* a Si vacancy near the interface of SiO2 on 4H-SiC(1-100), 0.2 Å into the 4H-SiC from interface 2, at a site bonded to 3 C + 1 O: HISS (remark: one site in one model; a metastable level in HSE06; a broken-symmetry spin state; the same calculation in HSE06 missed its lab check) ε(-1/-2) − E_VBM, 4H-SiC 2.71 eV